First-principles data

With DFT-r2SCAN, we obtain for Ga3Al4N3As4 (Imm2) an average volume per atom of 16.9 Å3/atom.